DFT results

r²SCAN with HSE06 band edges predicts that a native Sc interstitial (Sc(i)) in Sc2S3 (scandium(III) sulfide) (No. 12) has a (3+/2+) defect level above the top of the valence band of 1.78 eV, a (3+/2+) defect level below the bottom of the conduction band of 0.14 eV, a (2+/+) defect level above the top of the valence band of 1.86 eV, a (2+/+) defect level below the bottom of the conduction band of 0.06 eV, a (+/0) defect level above the top of the valence band of 1.90 eV and a (+/0) defect level below the bottom of the conduction band of 0.01 eV. HSE06 hybrid DFT gives a defect pair of Y substituting for Hf and F at an interstitial site (Y(Hf)–F(i)) in monoclinic hafnium oxide (remark: Y_Hf–F_i(0) can rearrange into a lower defect; the host may rearrange around Y_Hf–F_i(0); the host may rearrange around Y_Hf–F_i(-1); Y_Hf–F_i can rearrange into a lower defect) a (0/−) defect level above the top of the valence band of 0.78 eV and a (0/−) defect level below the bottom of the conduction band of 4.91 eV. HSE06 hybrid DFT gives H at an interstitial site (H(i)) in Be2 Mg1 S3 (No. 9) a (+/−) defect level above the top of the valence band of 2.30 eV and a (+/−) defect level below the bottom of the conduction band of 1.82 eV. HSE06 hybrid DFT gives a vacancy on the Ba sublattice (VBa) in Ba1 Ca1 O2 (No. 62) a (0/2−) defect level above the top of the valence band of 0.69 eV and a (0/2−) defect level below the bottom of the conduction band of 3.57 eV. HSE06 hybrid DFT predicts that H at an interstitial site (H(i)) in monoclinic zirconia (No. 14) has a (+/−) defect level above the top of the valence band of 4.02 eV and a (+/−) defect level below the bottom of the conduction band of 1.23 eV. r²SCAN with HSE06 band edges gives Mo on Nb's site in Ba4Nb2O9 (P63/m) (remark: further charges may be stable; Its formation energy is below zero at every Fermi level, so either the crystal takes up this defect in bulk, or a competing phase that would limit it isn't listed) a (+/0) defect level above the top of the valence band of 3.47 eV, a (+/0) defect level below the bottom of the conduction band of 1.68 eV, a (0/−) defect level above the top of the valence band of 4.08 eV and a (0/−) defect level below the bottom of the conduction band of 1.08 eV. r²SCAN with HSE06 band edges predicts that C substituting for O (CO) in MgP2O6 (magnesium metaphosphate) (No. 15) (8f site at (0.08, 0.11, 0.15)) has a (−/2−) defect level above the top of the valence band of 5.71 eV and a (−/2−) defect level below the bottom of the conduction band of 2.03 eV. r²SCAN with HSE06 band edges predicts that Tm substituting for Sb (TmSb) in Cs1 O8 P2 Sb1 (No. 147) (remark: further charges may be stable; 4f levels left out) has a (−/2−) defect level above the top of the valence band of 2.59 eV and a (−/2−) defect level below the bottom of the conduction band of 2.65 eV.